Simulation summary

Formula & System & Method & Remark & Energy of the pre-reaction complex relative to the gas-phase molecule and the bare glass [eV] \\
\hline
organosilicate glass (SiCOH) with one methyl group to three Si (modelled as Si30C10O55H30) & reaction Si-CH3 + HCl → Si-Cl + CH4 of one molecule with one Si-CH3 bond, at one 1.84 Å bond picked for a low transition state, with the attacked Si bonded to 3 O and 1 C, and the leaving C to 3 H and 1 Si at angles of 111°, 111° and 111° to the bond & rev-vdW-DF2 on r2SCAN+rVV10 geometries & not checked against measurements; the glass is a bond-switching model & -0.42 \\